Computed values

Crystal & Symmetry & Case & Method & Conduction band minimum below the vacuum level [eV] \\
\hline
(100)-oriented hafnium silicate surface & P$\bar{4}$2$_{1}$m, tetragonal & 9.0 Å slab & HSE06 & 2.19 \\